DFT results

[r2SCAN+rVV10] ZnCl6 (P-1): ΔHf = -0.68 eV per atom
[r2SCAN meta-GGA] ZrPd6Zn5 (Cmmm): ΔHf = -0.60 eV per atom
[r2SCAN meta-GGA] AuRhS2 (C2/c): ΔHf = -0.43 eV per atom
[r2SCAN meta-GGA] ZnIrTeO6 (P-31c): ΔHf = -1.07 eV per atom